[PBE] NbO4Y [P21, no. 4]: cell parameter a = 5.243 Å, cell length b = 5.221 Å, c-axis lattice parameter = 5.427 Å, ρ = 5.552 g cm⁻³, mean NN distance = 2.018 Å, ∠(a, c) of the conventional cell = 98.31 °; vs experiment: NbO4Y (β-fergusonite, C2/c): density = 5.57 g/cm³ (calculated from cell)
[r2SCAN] AlCuTi2 [P4/mmm, no. 123], +1% biaxial strain in the (001) plane: cell parameter a = 2.845 Å, c-axis lattice parameter = 15.01 Å, ρ = 5.092 g cm⁻³, mean NN distance = 2.732 Å, min. Cu–1NN distance = 2.673 Å, longest Cu–neighbour distance in the first coordination sphere = 2.845 Å